[r2SCAN on r2SCAN+rVV10 geometries] gaseous antimony triiodide (SbI3), Sb atom (bonded to 3 I), in the isolated-molecule limit: net Bader charge of the antimony atom in the ground state = 0.96 e, Bader charge on Sb in the core-hole state, including the charge of the hole = 0.88 e
[r2SCAN+rVV10] one antimony atom on an unsupported 1H-phase MoTe2 monolayer with one tellurium vacancy on the upper side, relaxed adsorption configuration, approached from below: Bader partial charge of antimony = 0.19 e, Hirshfeld magnetic moment of Sb = 1.69 Bohr magnetons, net spin moment = 3 Bohr magnetons, minimum Sb–Te distance = 2.81 angstrom
[DFT (r2SCAN)] extra antimony atom in porous organosilicate glass (SiCOH) with a 2:3 methyl-to-Si ratio, q = 0 e, averaged over the simulation cells (remark: the glass is a bond-switching model; charge or spin leaves the guest in some cells; a saddle is unconfirmed): Sb Bader charge, transition-state configuration of migration = 0.17 e, total magnetic moment at the transition state of migration = 1 Bohr magnetons, Sb nearest-neighbor distance at the top of the migration barrier = 2.26 angstrom, glass strain energy at the top of the migration barrier = 2.41 eV
[r2SCAN+rVV10] Sb single atom on defective free-standing 1H-MoSe2 monolayer with a four-atom vacancy (1 Mo + 3 neighbouring Se) cut from the upper side, relaxed adsorption configuration, approached from below: Bader partial charge of antimony = 0.37 e, Hirshfeld magnetic moment of Sb = 0.08 Bohr magnetons, net spin moment = 1 Bohr magnetons, minimum Sb–Mo distance = 2.71 angstrom, minimum Sb–Se distance = 2.76 angstrom
[DFT (r2SCAN)] monoclinic ZrO2 (No. 14), Sb-for-Zr substitution, charge -1, atom: Sb with 7 O at 2.04 to 2.60 Å, part of the defect: net Bader charge on Sb in the ground state = 2.07 e